DFT results

r²SCAN+U run on Rb5Mn6F17 [Cmmm] finished: modulus of rigidity = 30 GPa, E = 78 GPa
r2SCAN run on LaAu2Al2 [I4/mmm] finished: volumetric mass density = 9.27 g cm⁻³, atomisation energy per atom = 4.42 eV per atom, electronic DOS g(EF) = 0.465 per eV per atom